Calculations on the reaction Pt(CH3)2(cod)* → Pt(CH2)(CH3)(cod)* + H* on Si-terminated PtSi(011) (axes b < a < c) (cod: 1,5-cyclooctadiene) with harmonic transition-state theory on optB88-vdW//rev-vdW-DF2 (remark: the same calculation in rev-vdW-DF2 missed its lab check on barriers; it probably has a faster way to split) yield a 200 °C forward rate constant, log10(k/s⁻¹) of 1.1, a 300 °C forward rate constant, log10(k/s⁻¹) of 3.1, a 400 °C forward rate constant, log10(k/s⁻¹) of 4.6, a log10 of the backward rate constant in site⁻¹ s⁻¹ at 300 °C and unit coverages of -2.9 and a log10 of the probability of reaction per surface impingement from the gas at 300 °C of 0.0.
Calculations on SF4 on the hydroxylated (0001) face of alpha-phase Al2O3 bearing 15.3 bridging OH nm⁻² (non-dissociative adsorption, θ = 0.73 nm⁻²) with r2SCAN+rVV10 yield a shortest S-O bond length between adsorbate and surface of 2.41 Å, a shortest donor-H-to-acceptor distance in O-H···F hydrogen bonds from the surface of 1.93 Å and a largest-magnitude change in S-F bond length on adsorption (signed) of 0.069 Å.
Calculations on Li and P co-doped wurtzite AlN (8.33% and 8.33% of cation sites, respectively) (zero stress, one Al40Li4P4N48 special quasirandom structure (SQS)) with r2SCAN+rVV10 yield a static dielectric constant perpendicular to c at fixed strain of 8.75 and a static dielectric constant parallel to c at constant strain, ε_∥^S of 11.34.
Calculations on Lu-doped monoclinic HfO2 (P21/c) with Lu on 12.5% of cation sites and charge-compensating vacancies on 3.12% of O sites (zero stress, one Hf28Lu4O62 special quasirandom structure (SQS)) with HSE06 on r2SCAN+rVV10 geometries (remark: not checked against measurements) yield a highest occupied state relative to that of the ferroelectric Pca2_1 phase (anion alignment) of -0.03 eV and an anion-aligned conduction band edge, with the polar Pca21 phase's conduction band edge as zero of -0.21 eV.
Calculations on a free pair of neutral sulfur and iodine atoms (ΔE = E_pair − ΣE_atom, lowest electronic state identified) with scalar-relativistic ωB97M-V (remark: not checked against measurements) yield a V(r = 0.25 Å) of 8870.9 eV, a V(r = 0.3 Å) of 5921.6 eV, a V(r = 0.35 Å) of 4028.4 eV, a V(r = 0.4 Å) of 2827.4 eV, a V(r = 0.45 Å) of 2055.5 eV and a V(r = 0.5 Å) of 1541.5 eV.
Calculations on the phosphorus-oxygen pair (P(Si)–O(i)) in 4H-SiC (4H polytype, charge 0, spin 1/2, on the hexagonal site of Si, about Cs symmetry, nucleus: Si with 4 C at 1.84 to 1.88 Å, 2.75 Å from the atom with the most spin) with PBEsol on HSE06 geometries (remark: this charge is never the stable one; the isotropic part lacks core polarization) yield a ²⁹Si Fermi contact term of -16.3 MHz and an anisotropic part b of the silicon-29 hyperfine interaction (where A∥ = a + 2b) of -0.70 MHz.
Calculations on the gas-phase dissociative electron attachment e⁻ + BCl3(SMe2) → BCl2(SMe2)⁻ (as loosely held pieces) + Cl with ωB97M-V//ωB97X-D3(BJ) (remark: not checked against measurements) yield a thermochemical reaction threshold ΔE(0 K) of 3.72 eV.
With r2SCAN+rVV10, we obtain for the reaction Si-C + NH3 → Si-NH2 + H-C of one molecule with one Si-C bond in Si40O40N18C10H14 model of amorphous SiOCN with 11 at.% hydrogen (one representative 1.86 Å bond forming angles of 109°, 110° and 112° at C, with 2 O, 1 N and 1 C substituents on the attacked Si and 2 H and 2 Si on the leaving C) (remark: this method missed its lab check on reaction energies; the glass is a bond-switching model) an energy of reaction from the separated gas molecule and glass, negative when energetically favored of 0.42 eV.
Calculations on the fluorine-nitrogen pair (FO–NO) in baddeleyite (ZrO2) (minimum-energy configuration at every charge state) with DD-r2SCAN (remark: the pair may not be bound; the supercell may bias an open shell's anisotropy; not checked against measurements) yield a dΔE_f/dε for (001) in-plane biaxial strain (positive in tension), q = +3, ε_F = 0 at the VBM of -5 meV/% and a linear coefficient of E_f(ε) for uniaxial stress in the [100] direction, ε > 0 in tension, charge state +3, ε_F at the VBM of 44 meV/%.
Calculations on fluorine in an interstitial position (F(i)) in Ni3Si (space group Pm-3m) (lowest-energy site, F coordinated by 1 Si and 3 Ni) with DFT (r2SCAN) yield a partial charge on fluorine from Bader analysis of -0.88 e and a fluorine atomic volume V from Bader partitioning of 7.5 Å^3.
Calculations on the first transition state in the aqueous cleavage of the Si-N bond of Si(OH)3-NH2 (a cluster model of silicon nitride) by F⁻ (2 further explicit waters, etchant at 1 mol/L, associative path; at this point: Si-F forms) with B3LYP-D4/C-PCM yield a Si–N distance to the leaving group of 1.729 Å, an unsigned wavenumber of the imaginary mode of 172 cm⁻¹, a bond-forming Si–F distance of 2.321 Å and an angle between the forming bond and the leaving-group bond of 81 degrees.
Calculations on an N atom (in a molecule with no bond to the surface; bonded to 2 H and C; accepting an H bond from O, donating an H bond to O) of intact adsorbed BuNH2 on amorphous SiO2 with 4.1 OH per nm² (coverage 0.69 per nm²) with PBEsol ΔSCF on r2SCAN+rVV10 geometries (remark: its lab check passed, but had no case like this; one small patch, and a learned potential made the glass; the surface is metastable, as it has a lower form) yield a BE(N 1s) relative to E_vac of the surface prior to adsorption (single-line experimental calibration) of 405.14 eV.
With DD-PBE0, we obtain for H interstitial in an amorphous Ga-Zn mixed oxide (Ga:Zn = 1:2 by moles of metal) (156-atom model no. 4) (remark: a learned potential made the glass; the activation energy is too high, to judge by measurements) an E_m (long-range, from the deepest site), q = +1 of 1.46 eV.
Calculations on the gas-phase dissociative electron attachment e⁻ + CoCl2(NHMe2) → CoCl(NHMe2) + Cl⁻ with PBE0-D3(BJ)//ωB97X-D3(BJ) (remark: not checked against measurements) yield a thermochemical reaction threshold ΔE(0 K) of 0.31 eV.
Calculations on polar o-Hf0.5Zr0.5O2 with 6.25% of the cations replaced by Sc and 1.56% of the O sites left vacant as compensation (0% biaxial strain relative to the polar phase's (001) plane, lowest-energy orientation for this phase, one Hf15Zr15Sc2O63 SQS cell) with DFT-PBEsol (remark: not checked against measurements) yield a shortest lattice parameter of the pseudocubic cell of 5.034 Å, a pseudocubic lattice parameter b_pc, with a_pc ≤ b_pc ≤ c_pc of 5.066 Å and a maximum pseudocubic lattice parameter of 5.233 Å.
With HSE06 on r2SCAN geometries, we obtain for an O atom (bonded to 2 In and 1 Zn; 2.70 Å from the defect) at an O vacancy holding one H (charge +1; as H on metal; the missing O was bonded to 1 In, 1 Ga and 1 Zn; nearest metals Ga at 1.8 Å, Zn at 2.0 Å, In at 2.5 Å, Zn at 3.3 Å and In at 3.8 Å) in amorphous In-Ga-Zn-O (In:Ga:Zn = 5:1:6) (remark: such values missed their lab check; a learned potential made the glass) a NQCC C_Q for ¹⁷O of 5.72 MHz.
Calculations on diffusion of the S(N)-V(N) complex in rock-salt ZrN (space group Fm-3m) (path: the lowest for long-range travel) with RPBE (remark: a rival form or path lies close; not checked against measurements) yield a ΔV_m (> 0 if the migration barrier rises under compression) of 4.5 Å^3, a minimum ∂E_m/∂ε_biax over orientations, (001) plane, tensile strain positive of -389 meV/%, a maximum ∂E_m/∂ε_biax over orientations, (001) plane, tensile strain positive of 39 meV/%, a minimum strain derivative of the migration barrier over orientations, uniaxial stress along [100] (tensile strain positive) of -160 meV/% and a highest change in migration barrier per unit tensile strain over all orientations, uniaxial stress along [100] of 192 meV/%.
Calculations on Ta(NH3)Cl3 adsorbed on the N-terminated (10-11) surface of ε-TaN with rev-vdW-DF2 yield a q_ads (Bader) of -0.19 e, a work function change upon adsorption at one adsorbate per 1.12 nm² of -1.00 eV and a harmonic ν_max of the adsorbate of 3436 cm⁻¹.
With B3LYP-D4/C-PCM, we obtain for the second transition state in the aqueous cleavage of the Si-B bond of Si(OH)3-BH3⁻ (a cluster model of boron-doped silicon) by HF2⁻ (3 further explicit waters, etchant at 1 mol/L, direct path with no adduct; at this point: Si-F forms and Si-B breaks) (remark: continuum solvation is poor at so high a charge) a Si–B distance to the leaving group of 2.554 Å, an unsigned wavenumber of the imaginary mode of 172 cm⁻¹, a bond-forming Si–F distance of 2.457 Å and an angle between the forming bond and the leaving-group bond of 160 degrees.
With transition-state theory on rev-vdW-DF2//r2SCAN+rVV10, we obtain for the reaction Ru(EtCp)2 → Ru(EtCp)* + EtCp* (Ru(EtCp)2 = bis(ethylcyclopentadienyl)ruthenium) at a full inhibitor layer of bis(dimethylamino)dimethylsilane (bound by SiMe2(NMe2)2 → SiC6H17N2* + ½ H2; 2.0 per nm²) on bare Mo(110) (1.54 nm² cell, gas at 10 Pa) (remark: not checked against measurements; from a constrained structure, not a true saddle; the inhibitors move aside, over an unknown barrier; the product can fall back, so it assumes a further step that takes 1 s; with estimated vibrations) a log10(net TOF / s⁻¹) at 150 °C, without competing reactions of -10.4, a log10(net TOF / s⁻¹) at 250 °C, without competing reactions of -11.2 and a log10(net TOF / s⁻¹) at 350 °C, without competing reactions of -11.6.
With PBEsol on r2SCAN geometries, we obtain for an extra Cs atom in organosilicate glass (SiCOH) with CH2 as a quarter of its bridges (charge +1, Fermi level at mid-gap, mean over cells' lowest sites) (remark: not checked against measurements; the glass is a bond-switching model) an E_sol (ref. bulk Cs) of -1.59 eV and a solution energy relative to a free Cs atom of -2.37 eV.
Calculations on gaseous YCl2(SMe) (name: dichloro(methanethiolato)yttrium) with ωB97M-V//ωB97X-D3(BJ) (remark: not checked against measurements) yield a vertical ionization energy of 9.35 eV, an adiabatic IP of 8.65 eV, an electron affinity (vertical) of 1.11 eV, an adiabatic electron affinity (EA_a) of 1.26 eV and a vertical photodetachment energy of the anion of 1.42 eV.
Calculations on the etch step *ReO3 + *F → ReO3F(g) (the Re is an adatom, and takes F from the terrace) on Re(0001) + 3.8 F nm⁻² (terrace) (1.05 nm² supercell) with RPBE//r2SCAN+rVV10 (remark: not checked against measurements; a higher saddle may lie on the way; the products lie above the transition state; the saddle covers only part of the step) yield a kinetic barrier of 0.49 eV and an overall activation barrier including product desorption (maximum energy increase from any state to a subsequent one) of 1.55 eV.
Calculations on interstitial Na in wurtzite InN (space group P63mc) with DFT (r2SCAN) yield a Q_Bader(Na), q = +1 of 0.80 e.